First-principles data

Crystal; Space group; System; Method; Remark; Result
hydroxylated wurtzite ZnO(0001) (5.6 bridging OH per nm²) with adsorbed SiH3(NiPr2); -; 0.92 intact molecules per nm²; ωB97M-V//r2SCAN+rVV10; "not checked against measurements; the slab has an unscreened polarization field; at best metastable, as a reacted form is lower in r2SCAN+rVV10; a bond of the surface opens"; ΔE_ads (negative means binding) -1.25 eV
the reaction Al(CH2CHCH2)Cl* → AlCl* + CH2CHCH2* on Al-terminated NiAl(100); -; -; r2SCAN+rVV10//rev-vdW-DF2; this method puts whole depositions too far uphill; ΔE_rxn (species adsorbed separately) -0.71 eV
the (50-53) twin boundary in WC-type TaN; -; -; PBEsol + Landauer transport; "the same calculation in r2SCAN missed its lab check on pure metals' clean boundaries; a lower structure may exist; sensitive to the cell, as the crystal has few channels"; "resistance-area product 78.1 fΩ m²; mean probability of electron backscattering at the interface 77.1 %; specific Landauer conductance (per unit area) 0.009876 ×10¹⁵ S/m²"
hydrogen transfer to the surface (SiH3Cl* → SiH2Cl* + H*) on Si-terminated C54-TiSi2(111) with an initial F adatom density of 15.4 nm⁻²; -; surface cell area 1.36 nm²; RPBE//rev-vdW-DF2; "the layer has a lower arrangement that the search missed; the barrier may be too high, as the path starts above the reactants' lowest state; the surface itself rearranges; counts from the reactant's rearranged layer; the top may be too high, as its layer is in a higher form than the reactant's; may include a further rebuilding of the surface"; saddle-point energy with respect to the gaseous reactant 3.22 eV
HfSi2 (hafnium disilicide); Cmcm, orthorhombic; freestanding 0.58-nm-diameter nanowire oriented along the [001] direction, 6 atoms per unit cell, composition Hf2Si4; PBEsol on rescaled r2SCAN geometries; this method missed its lab check on elements' work functions; work function Φ 4.20 eV
wurtzite Al0.67Sc0.33N(0001) capacitor with Ru(0001) electrodes under short-circuit boundary conditions; -; 8 cation planes thick, ordered alloy with zigzag chains of the rarer cation, hcp Ru strained to fit the film, abrupt single-domain model, with 1/3 N removed for each outermost cation at its top interface, polarized away from the top interface, planes counted from the interface that the polarization points away from; r2SCAN+rVV10; not checked against measurements; "N(E_F) in cation plane 7 0.014 per eV per cation; N(E_F) in cation plane 8 0.052 per eV per cation"
an O vacancy near the interface of SiO2 on the polar faces of GaN; -; 2.8 Å into the amorphous SiO2 from interface 2, the N face, (000-1), of GaN against SiO2, total charge 0, reaction: Si-Si + H2 → Si-H + H-Si; HISS + transition-state theory with a kT/h prefactor; "one path at one site in one model; not checked against measurements"; "log10 k_f (k_f in s⁻¹, ZPE-corrected) at 125 °C -1.5; log10 k_f (k_f in s⁻¹, ZPE-corrected) at 400 °C 4.6; log10 k_r (s⁻¹, ZPE-corrected, T = 125 °C) -27.2; log10 k_r (s⁻¹, ZPE-corrected, T = 400 °C) -10.6"
rhombohedral LAO; -; N at the O position complexed with N at the O position, defect charge of 0; r2SCAN meta-GGA; such values missed their lab check, which had only other elements; initial-state La 3d BE shift vs. pristine bulk (one atom, 4.6 Å from defect center) -0.19 eV
the reaction Ir(CH2CHCHCH2)(Cp)* → Ir(cyclo[CCHCHCHCH])(CH2CHCHCH2)* + H* on Ir(100); -; -; harmonic transition-state theory on RPBE//rev-vdW-DF2; the reactant is unbound in this method, so this means little; "log10 k_f(200 °C) in s⁻¹ 9.5; log10 k_f(300 °C) in s⁻¹ 10.2; log10 k_f(400 °C) in s⁻¹ 10.6"
clean Co(0001); -; ordered monolayer of the alkyne C20H38 (R-C≡CH → RCC* + ½ H2, R = octadecyl), coverage 3.81 molecules nm⁻², 1 per surface cell; rev-vdW-DF2; "this kind of calculation missed its lab check; such changes were mostly too negative"; work function difference (coated minus uncoated) -1.24 eV
argutite (germania); -; F at the O position complexed with Al at the Ge position, charge 0, atom: O with 2 Ge at 1.86 to 1.87 Å and 1 Al at 1.87 Å, 1.9 Å from the defect; PBEsol ΔSCF on r2SCAN geometries; such values missed their lab check; ΔBE(O 1s) vs. defect-free bulk -0.37 eV
gas-phase reaction Hf(CH3)2Cp2 + SiH(NH2)3 → HfH(CH3)2Cp + Si(NH2)3(cyclo[CHCHCHCHCH]); -; "second reactant: a molecular model of a hydride on nitride; surface modeled: silicon nitride"; PW6B95-D3(BJ)//ωB97X-D3(BJ); not checked against measurements; molar reaction enthalpy Δ_rH at T = 298 K 190.0 kJ/mol